Computed values

[DFT (r2SCAN)] amorphous In-Ga oxide (In:Ga = 1:5), Ga atom (bonded to 4 O; 3.94 Å from the defect) at interstitial H (charge +1; as a hydroxyl; nearest metals Ga at 2.5 Å, Ga at 2.6 Å, In at 2.8 Å, Ga at 2.8 Å and Ga at 2.8 Å) (remark: such values missed their lab check; a learned potential made the glass; includes a lasting rearrangement of the glass): ⁷¹Ga QCC (C_Q) = -19.3 MHz, ηQ = 0.35